r²SCAN run on O-vacancy center (2 adjacent O exchanged for 2 N) near the interface in model 2 of the all-amorphous SiO2-on-InGaZnO4 heterostructure, at a depth of 3.2 Å in amorphous InGaZnO4 from interface 1 (remark: one site in one model; shallow levels aren't counted; a nearby site is lower; a lower state of another sort isn't counted; the defect moves or rebonds away from this site; includes a wider rearrangement of the stack) finished: stable charge state at the VBM of amorphous InGaZnO4 = 4 e, defect charge state with the Fermi level at the conduction band edge of amorphous InGaZnO4 = 0.00 e
HISS run on an O vacancy near the interface of amorphous Al2O3 on amorphous InGaZnO4, 1.5 Å into the amorphous InGaZnO4 from interface 1 (remark: one site in one model; shallow levels aren't counted; a nearby site is lower; a lower state of another sort isn't counted; the carrier is trapped on other atoms nearby; a lower structure may be missing) finished: stable charge state at the VBM of amorphous InGaZnO4 = 2 e, defect charge state with the Fermi level at the conduction band edge of amorphous InGaZnO4 = 0.00 e
TASK run on O vacancy in the vicinity of the a-InGaZnO4/a-HfO2 interface, 5.2 Å from interface 2 in a-InGaZnO4, coordinated by 1 Ga and 2 In (remark: one site in one model; shallow levels aren't counted; includes a wider rearrangement of the stack; a lower structure may be missing) finished: stable charge state at the VBM of amorphous InGaZnO4 = 2 e, defect charge state with the Fermi level at the conduction band edge of amorphous InGaZnO4 = 0.00 e